Calculated properties

An O atom (neighbours Ga at 1.82 Å (which has 4 O), In at 2.10 Å (4 O), In at 2.12 Å (5 O); 3.36 Å from the defect) at an O vacancy holding one H (charge 0; as H on metal; the missing O was bonded to 1 In and 2 Zn; nearest metals Zn at 1.8 Å, In at 1.9 Å, Zn at 2.1 Å, Zn at 2.5 Å and Zn at 3.2 Å) in low-density a-InGaZnO4 model with ρ = 5.24 g·cm⁻³ was studied in LAK on r2SCAN geometries (remark: a learned potential made the glass; this form is never the stable one in HSE06), where its net s spin on the atom (in its PAW sphere) equals 0.006 electrons and its net p spin on the atom (in its PAW sphere) equals 0.057 electrons.

the second intermediate in the aqueous cleavage of the Si-Si bond of SiH2(OH)-SiH2OH (a cluster model of silicon) by HF (3 further explicit waters, etchant at 1 mol/L, associative path; at this point: with the bond broken and a new group on the center) was studied in ωB97M-V/SMD//B3LYP-D4, where its intrinsic atomic orbital charge on the central Si equals 1.44 e, its intrinsic atomic orbital charge on the leaving Si equals 0.23 e and its Si-F Wiberg bond order (new bond) equals 0.60.

Within PBEsol, the band of the twist of SiH2 bonded to Ge and Si (mixed with the rock of SiH3 bonded to Si; one mode per cell) at the reacting site after the step Si2H6(g) → Si2H5* + H* (at neighbouring atoms of two dimers in one row (bare Si and bare Ge)) on clean Si(001)-2×1 (2.4 nm² cell) (remark: the product may have lower forms) is found to have a harmonic wavenumber of 638 cm-1.

cerium-doped HfO2, monoclinic P21/c polymorph, 6.25% cation-site doping (lattice-matched to the polar phase's (111) plane under +3% biaxial strain, own minimum-energy orientation, cation disorder from a single Hf30Ce2O64 SQS) was studied in LDA (remark: not checked against measurements), where its mean static permittivity (at fixed strain) equals 19.7, its static permittivity normal to the film (at fixed strain, with its long axis at about 55° to the film's normal, its twofold axis at about 55° to the film's normal and the normal within its obtuse angle) equals 20.0, its mean optical permittivity equals 5.29, its lowest principal static permittivity (at fixed strain) equals 16.4, its middle principal static permittivity (at fixed strain) equals 20.6 and its highest principal static permittivity (at fixed strain) equals 22.2.

The reaction 1/2 Br2(g) → Br(surface) on Br adsorbed on clean TiN(100), coverage 8.4 nm⁻² (in-plane supercell area: 0.71 nm2) was studied in r2SCAN+rVV10 (remark: not checked against measurements), where its mean reaction energy (from zero up to this coverage) equals -1.90 eV and its mean reaction energy (from 5.6 per nm² up to this coverage) equals -1.13 eV.

An In atom (bonded to 5 O; 3.94 Å from the defect) at an O vacancy holding one H (charge +1; as H on metal; the missing O was bonded to 3 In; nearest metals In at 2.2 Å, In at 2.2 Å, In at 2.3 Å, In at 3.8 Å and In at 3.8 Å) in amorphous In2O3 was studied in LAK on r2SCAN geometries (remark: such values missed their lab check, which had only other elements; a learned potential made the glass), where its quadrupole coupling C_Q of ¹¹⁵In equals -211 MHz.

Within PBE0-D3(BJ), gaseous GaMe3(NH2Me) is found to have a dipole moment of 4.32 D, a HOMO energy of -6.71 eV, a calculated HOMO-LUMO gap of 6.13 eV, a zero-point energy of 457.6 kJ/mol, a standard entropy at 298 K of 445 J/(mol K) and a harmonic wavenumber of the strongest infrared band of 999 cm-1.

Within RPBE//r2SCAN+rVV10, a neutral Ge atom on Si's site in strained Si(001)-2x1:H (+1.5% in-plane, negative for compression) (2.44 nm² simulation cell) (remark: r2SCAN+rVV10 missed its lab check) is found to have a segregation energy from the ninth atomic layer to the top atomic layer (negative if favourable) of 0.08 eV, a segregation energy from the ninth atomic layer to the second atomic layer (negative if favourable) of -0.02 eV, a segregation energy from the ninth atomic layer to the third atomic layer (between the dimer rows) (negative if favourable) of -0.05 eV, a segregation energy from the ninth atomic layer to the third atomic layer (under a dimer row) (negative if favourable) of 0.04 eV, a segregation energy from the ninth atomic layer to the fourth atomic layer (between the dimer rows) (negative if favourable) of -0.04 eV and a segregation energy from the ninth atomic layer to the fourth atomic layer (under a dimer row) (negative if favourable) of 0.04 eV.

N trapped at a vacancy of Rh in RhSi (Pnma) (N next to 3 Si and 1 Rh, including the vacancy's formation, N taken from N2 gas, removed Rh referred to the pure element) was studied in r²SCAN (remark: not checked against measurements), where its solution energy (without zero-point energy) equals 2.84 eV and its solution energy (with zero-point energy) equals 2.87 eV.

MoO2Cl2 on an a-HfO2 slab with a surface density of 6.7 F per nm² (coverage 0.84 per nm², reacted: split into MoO2Cl (on Hf and O) and Cl (on Hf), 1 Mo-Cl bond opened) was studied in r2SCAN+rVV10 (remark: not checked against measurements; one small patch, and a learned potential made the glass; the surface is metastable, as it has a lower form; other products may be lower), where its reactive adsorption energy from the gas (negative if exothermic) equals -1.67 eV.

Within HISS, H interstitial in 5:1:6 (In:Ga:Zn) amorphous In-Ga-Zn oxide (remark: a learned potential made the glass; not checked against measurements) is found to have a standard deviation over sites of the transition level (+1/-1, counting only the hydride at -1) of 0.18 eV.

acac adlayer/CoAl(110) (Al/Co termination) (1.6 nm² cell, acac: acetylacetonate) was studied in r2SCAN+rVV10//rev-vdW-DF2 (remark: not checked against measurements; the program warned about an electronic state; the slab's lower magnetic state isn't used), where its mean formation energy per adsorbate (0.6 per nm², against CH4(g), H2O(g) and H2(g)) equals 3.97 eV and its mean formation energy per adsorbate (1.9 per nm², against CH4(g), H2O(g) and H2(g)) equals 3.94 eV.

Al–O bond cleavage in Al(OH)2(H2O)-OAl(OH)2(H2O) (a cluster model of Al2O3) by H2PO4⁻ in aqueous solution (explicit solvation by 3 extra H2O, etchant conc. 1 M, alternate mechanism to the lowest found, via initial addition of the new ligand to the metal) was studied in ωB97M-V/SMD//B3LYP-D4 (remark: this method missed its lab check; the metal has fewer neighbors than in many solids, so may react far more easily than its film; the metal may hold too few waters; ωB97M-V's barriers on metals are below measured ones; forms with a further bridge, which can be much lower, were left out), where its Gibbs energy barrier at 25 °C (largest rise from the reactants or any minimum reached first) equals 39.2 kJ/mol.

Within B2GP-PLYP-D3(BJ)//ωB97X-D3(BJ), the gas-phase ion-pair formation e⁻ + GeF4(py) → GeF3(py)⁺ + F⁻ + e⁻ (py: pyridine) (remark: not checked against measurements) is found to have a thermochemical threshold energy at 0 K of 8.02 eV.

Within r2SCAN+rVV10 on r2SCAN geometries, an extra Pb atom in amorphous Al2O3 (charge +2, mean over cells) (remark: not checked against measurements; a learned potential made the glass; a lower path may be missing) is found to have a barrier to migrate 10 Å from its lowest site of 4.58 eV.

Within LDA on r2SCAN+rVV10 geometries, a free-standing ZrO2 slab (parent phase: monoclinic P21/c, orientation: (-101), cation layers: 4) (clean surface) (remark: not checked against measurements; the film left that phase as it relaxed, and what it became depends on the search) is found to have an excess energy per surface area (mean of both faces, relative to the crystal) of 1.418 J/m², an energy relative to the bulk monoclinic (P21/c) phase of 782.7 meV per cation and a magnitude of the difference between its faces' vacuum levels of 0.00 eV.

An N atom (bonded to 2 C and Zr, and to Al of the surface) of intact adsorbed ZrCp(NMe2)3 on clean RuAl(110) (θ = 1.00 nm⁻²) was studied in r2SCAN+rVV10, where its bond length N-C equals 1.45 Å, its bond length N-Zr equals 2.17 Å, its bond length N-Al (to the surface) equals 2.25 Å and its height above the adsorbate-free surface's top heavy atom equals 2.3 Å.

Ti-doped tetragonal ZrO2 (P42/nmc) with 37.5% of the cation sites substituted (no applied stress, one SQS realization with cell contents Zr20Ti12O64) was studied in HSE06 (remark: not checked against measurements; the tetragonal cell is distorted, and is tetragonal only on average), where its shortest edge of the pseudocubic cell equals 4.950 Å, its middle edge of the pseudocubic cell equals 5.001 Å and its longest edge of the pseudocubic cell equals 5.288 Å.

TaSi2 (P6222) (0.2 at.% excess Si) was studied in PBEsol + transition-state theory with r2SCAN vibrations (remark: the same calculation in r2SCAN missed its lab check on diffusion in compounds; a lower path may exist), where its Arrhenius activation energy at 300 °C of the net-transport (not tracer) diffusivity of Ta (in the basal plane) equals 5.02 eV, its log10 of the net-transport (not tracer) diffusivity of Ta in cm²/s at 100 °C (in the basal plane) equals -70.2, its log10 of the net-transport (not tracer) diffusivity of Ta in cm²/s at 300 °C (in the basal plane) equals -46.8 and its log10 of the net-transport (not tracer) diffusivity of Ta in cm²/s at 400 °C (in the basal plane) equals -40.2.

Within PBEsol, the band of the skeletal bend at N bonded to two C and Si (mixed with the skeletal bend at Si bonded to two C, N and O; one mode per cell) at the reacting site after the step O-H* + SiMe3(NMe2) → O-SiMe2(NMe2)* + CH4 on amorphous SiO2 with 4.1 OH per nm² (1.5 nm² cell) (remark: not checked against measurements; one small patch, and a learned potential made the glass; the product may have lower forms; less sure, as it couples to atoms that were held; rough, from few k-points) is found to have an infrared intensity (per cell, summed over both in-plane directions) of 200 km/mol.

Within r2SCAN+rVV10, AlN (wurtzite), Y content 8.33% of cation sites ((0001) thin film under +3% biaxial strain, one quasirandom Al44Y4N48 supercell, monodomain state) (remark: this method missed its lab check) is found to have a piezoelectric constant d33,f of a clamped film (along its normal) of 8.99 pm/V.

Within HSE06 on r2SCAN geometries, an H on metal at interstitial H (charge -1) in amorphous 10:1:1 indium-gallium-zinc oxide (remark: such values missed their lab check, which had only other elements; a learned potential made the glass; some sites include a lasting rearrangement of the glass; most sites probably have a lower form) is found to have a size of the quadrupole coupling C_Q of ²H (mean over 15 sites) of 0.053 MHz, a size of the quadrupole coupling C_Q of ²H (lowest of 15 sites) of 0.030 MHz, a size of the quadrupole coupling C_Q of ²H (highest of 15 sites) of 0.098 MHz and a scatter (1σ) of the size of the quadrupole coupling C_Q of ²H (over 15 sites) of 0.019 MHz.

the aqueous cleavage of the Si-Ge bond of Si(OH)3-GeH3 (a cluster model of SiGe) by HF (3 further explicit waters, etchant at 1 mol/L, associative path) was studied in PBE0-D3(BJ)/SMD//B3LYP-D4 (remark: this method missed its lab check), where its Gibbs energy of the reactant complex relative to the separated reactants (25 °C) equals 16.1 kJ/mol, its Gibbs energy of the first transition state relative to the separated reactants (Si-F forms and 2 H transfers, 25 °C) equals 54.5 kJ/mol, its Gibbs energy of the first intermediate relative to the separated reactants (adduct, 25 °C) equals 37.5 kJ/mol, its Gibbs energy of the second transition state relative to the separated reactants (Si-Ge breaks, 25 °C) equals 55.2 kJ/mol, its Gibbs energy of the second intermediate relative to the separated reactants (with the bond broken and a new group on the center, 25 °C) equals 31.8 kJ/mol and its Gibbs energy of the product complex relative to the separated reactants (25 °C) equals -79.9 kJ/mol.

Within optB88-vdW//r2SCAN+rVV10, the reaction Ru(dmbd)(CO)3 → RuC9H10O3(NH2)* (in which the surface's Si-N bond parts, with what it took from the surface in brackets; Ru(dmbd)(CO)3 = tricarbonyl(2,3-dimethylbutadiene)ruthenium) at a full inhibitor layer of acetic acid (bound by AcOH + NH2* → C2H3O2* + NH3; 4.3 per nm²), less one molecule per cell, on amorphous Si3N4 with 4.3 NH2 and 4.3 NH per nm² (1.16 nm² cell) (remark: not checked against measurements; its edge-sharing tetrahedra may be unusually reactive; one patch of a glass that a learned potential made; the slab has a lower form) is found to have a reaction energy (from the separated reactants to the adsorbed products) of -0.71 eV.

Within rev-vdW-DF2, the reaction Ta(N(CH3)2)2* → Ta(CH3NCH2)(N(CH3)2)* + H* on Al-terminated Al3Ta(110) (remark: the barrier may be too low, as DFT didn't follow the whole path) is found to have a C-H distance in the transition state (breaking bond) of 1.49 Å, a magnitude of the transition state's imaginary frequency (rigid slab) of 944 cm-1, a net Bader charge on the adsorbate in the transition state of -1.15 e and a zero-point correction to the forward barrier of -0.13 eV.

GaN (wurtzite), Y content 16.7% of cation sites ((0001)-oriented film at +2% biaxial strain, single Ga40Y8N48 special quasirandom structure) was studied in LDA (remark: not checked against measurements), where its longitudinal sound speed along c at open circuit equals 6.93 km/s.

An O atom (bonded to 2 Si at 1.62 to 1.66 Å with an angle of 123°; 3.6 Å into the amorphous SiO2 from the electrode's outer plane) in a stack of Mo(110)/a-SiO2/Mo(110) MIM structure with 1.8 added oxygen atoms per nm² was studied in r2SCAN ΔSCF (remark: atoms' shifts narrowly missed their lab check; one small model of the interface; the stack has a lower, rebuilt form; the oxide's binding energies are probably too high), where its core-level O 1s binding energy (from the Fermi level, calibrated to one measured line) equals 531.94 eV.

Within PBE0-D3(BJ)//ωB97X-D3(BJ), the O-atom transfer Pt(CH3)2(g) + N2O(g) → PtO(CH3)2(g) + N2(g) (remark: the same calculation in ωB97M-V missed its lab check on transition metals' reaction enthalpies) is found to have a reaction enthalpy at 298 K of -54.2 kJ/mol.

An In atom (bonded to 6 O; 3.75 Å from the defect) at an O vacancy (charge 0; the missing O was bonded to 3 In; nearest metals In at 1.7 Å, In at 1.9 Å, In at 2.3 Å, In at 3.1 Å and Ga at 3.3 Å) in amorphous In-Ga-Zn oxide (In:Ga:Zn = 2:1:1) was studied in LAK on r2SCAN geometries (remark: such values missed their lab check, which had only other elements; a learned potential made the glass; the sign means little, as η is near 1), where its quadrupole coupling C_Q of ¹¹⁵In equals 115 MHz.

A Ga atom (bonded to 4 O at 1.81 to 1.87 Å) (the lower in coupling of 2 such) in amorphous In-Ga-Zn oxide (In:Ga:Zn = 1:3:2) (defect-free, quenched sample 4) was studied in LAK on r2SCAN geometries (remark: such values missed their lab check; a learned potential made the glass), where its quadrupole coupling C_Q of ⁷¹Ga equals -11.0 MHz.

the gas-phase dissociative electron attachment e⁻ + ScCl2(OMe) → ScCl(OMe)⁻ + Cl was studied in B2GP-PLYP-D3(BJ)//ωB97X-D3(BJ) (remark: not checked against measurements), where its thermochemical threshold energy at 0 K equals 4.29 eV.

Within PBE0-D3(BJ)/SMD//B3LYP-D4 with 12 explicit outer waters, the aqueous equilibrium [Ge(OH)5]⁻ + C6H8O7 ⇌ [Ge(C6H5O7)(OH)2(H2O)]⁻ + 2 H2O (ligand, in any protonation state: citrate) (remark: not checked against measurements, and ωB97M-V/SMD's mean absolute error on binding constants is 1.8 log units) is found to have a log10 of the equilibrium constant at 25 °C of 13.3.